Computed values

- Rh4Hf3Ge2Si2 (No. 71): DFT (r2SCAN) volume 15.7 Å³ per atom
- Rh5Nb (No. 65): DFT (r2SCAN) volume 14.3 Å³ per atom
- La5ScZn6 (Immm): DFT (r2SCAN) volume 24.9 Å³ per atom
- InNi2Y6 (No. 71): DFT (r2SCAN) volume 25.7 Å³ per atom